First-principles data

Task: estimate the DFT-PBEsol result for GaSc2N3 (gallium scandium nitride) (Cmcm) (ε_biax = -3% in the (100) plane).
Answer: E_strained − E_unstrained 18.01 meV/atom and average in-plane normal stress (+ tensile, − compressive) -7.532 GPa